Simulation summary

Compound, System, Method, Result
BiI3, free-standing 2D crystal, DFT (LDA), mean in-plane stiffness (2D Young's modulus) 14.24 N/m
Ga6Te2SeS3, free-standing 2D crystal, PET-OMAD-S (machine-learned potential), mean in-plane stiffness (2D Young's modulus) 63.67 N/m
In6Se3Te2S, free-standing 2D crystal, PET-OMat-S (machine-learned potential), mean in-plane stiffness (2D Young's modulus) 43.06 N/m
H2MgO2, free-standing 2D crystal, DFT-r2SCAN, mean in-plane stiffness (2D Young's modulus) 73.93 N/m
AlP, free-standing 2D crystal, DFT-PBEsol, mean in-plane stiffness (2D Young's modulus) 56.15 N/m
HfS2, free-standing 2D crystal, DFT-PBE, mean in-plane stiffness (2D Young's modulus) 84.36 N/m
Ga6TeS2Se3, free-standing 2D crystal, DFT-PBE, mean in-plane stiffness (2D Young's modulus) 66.46 N/m
AlBN2, free-standing 2D crystal, PET-OMat-S (machine-learned potential), mean in-plane stiffness (2D Young's modulus) 144.2 N/m
C, free-standing 2D crystal, DFT-r2SCAN, mean in-plane stiffness (2D Young's modulus) 195.4 N/m
Ga4TeSeS2, free-standing 2D crystal, DFT-r2SCAN, mean in-plane stiffness (2D Young's modulus) 76.19 N/m
Si7C, sheet, DFT-PBEsol, mean in-plane stiffness (2D Young's modulus) 84.65 N/m
BN, free-standing 2D crystal, PBE+D3, mean in-plane stiffness (2D Young's modulus) 275.3 N/m
Al6Te3SeS2, free-standing 2D crystal, DFT-r2SCAN, mean in-plane stiffness (2D Young's modulus) 70.99 N/m
Si, free-standing 2D crystal, DFT (LDA), mean in-plane stiffness (2D Young's modulus) 71.64 N/m
Ga6Te2SSe3, sheet, PET-OMAD-S (machine-learned potential), mean in-plane stiffness (2D Young's modulus) 62.06 N/m
SnPbSe2, free-standing 2D crystal, PET-MAD-S 1.6 (machine-learned potential), mean in-plane stiffness (2D Young's modulus) 43.24 N/m
HfSe2, free-standing 2D crystal, PET-MAD-S 1.6 (machine-learned potential), mean in-plane stiffness (2D Young's modulus) 62.33 N/m
Ga2AlIn3S3Se3, free-standing 2D crystal, PET-MAD-S 1.6 (machine-learned potential), mean in-plane stiffness (2D Young's modulus) 64.35 N/m
W2NbTaS8, free-standing 2D crystal, PET-OMAD-S (machine-learned potential), mean in-plane stiffness (2D Young's modulus) 97.61 N/m; enthalpy of mixing from the two-dimensional end members NbWS4 and TaWS4 of the same structure type -0.489 meV atom⁻¹
Ga2In2Te2SeS, free-standing 2D crystal, PET-OMAD-S (machine-learned potential), mean in-plane stiffness (2D Young's modulus) 50.47 N/m; enthalpy of mixing from the two-dimensional end members In4Te2SeS and Ga4Te2SeS of the same structure type 6.322 meV atom⁻¹
SnGe3C4, sheet, PET-OMat-S (machine-learned potential), mean in-plane stiffness (2D Young's modulus) 128.7 N/m
Mo4Se3STe4, sheet, PET-OMat-S (machine-learned potential), mean in-plane stiffness (2D Young's modulus) 82.03 N/m
Al3BN4, free-standing 2D crystal, DFT-PBEsol, mean in-plane stiffness (2D Young's modulus) 135.2 N/m
Al2TeSe, free-standing 2D crystal, MACE-MPA-0 (machine-learned potential), mean in-plane stiffness (2D Young's modulus) 47.71 N/m